When Na2Co2(C2O4)3·2H2O (P2_1/c) is calculated with r²SCAN+U+rVV10, the spacing between the uppermost valence band and the next one of like spin is 0.00 eV.
When C13H11BrO2S (P-1) is calculated with HSE06, the theoretical smallest valence-to-conduction band separation at the same k-point is 4.04 eV and the bandgap calculated with spin–orbit coupling (SOC) is 4.04 eV.